First-principles data

PET-OMat-S+D3(BJ) (machine-learned potential) run on Bi2Li5K (space group P3m1, no. 156) finished: incompressibility = 20 GPa
PET-OMAD-S (machine-learned potential) run on Al4CuAg (space group P3m1, no. 156) finished: incompressibility = 90 GPa